Calculated properties

formula	space group	method	formation energy per atom [eV per atom]
Y2C electride	-	LDA	-0.32
Ta6NiGe2	P-62m, No. 189	PBEsol	-0.31